## w-BN, neutral hydrogen at an interstitial site, 36 atoms per supercell
DFT (PBE) results
largest shift of a host atom: 0.395 Å

## ordered Sc0.75Al0.25N in I4/mmm, neutral hydrogen at an interstitial site, 32 atoms per supercell
DFT (PBE) results
largest shift of a host atom: 0.337 Å

## Cu4NH in P-42m, neutral lithium at an interstitial site, biaxially strained by +1.2% in the (001) plane, cell of 24 atoms
DFT (PBEsol) results
largest shift of a host atom: 0.612 Å

## ordered Ge0.5Si2.5N4 in Pm, neutral argon at an interstitial site, 28 atoms per supercell
DFT (r2SCAN) results
largest shift of a host atom: 0.244 Å

## AlTi2N in P63/mmc, neutral carbon at an interstitial site, 32 atoms per supercell
DFT (PBE) results
largest shift of a host atom: 0.179 Å

## CdO in Fm-3m, neutral Cd interstitial, 32-atom cell
DFT (PBEsol) results
largest shift of a host atom: 0.545 Å

## Sb2Se2Te in R-3m, neutral native antimony interstitial, 35 atoms per supercell
PBE+D3(BJ) results
largest shift of a host atom: 0.730 Å

## CdPt5As in P4/mmm, neutral native platinum interstitial, 28 atoms per supercell
DFT (PBE) results
largest shift of a host atom: 0.127 Å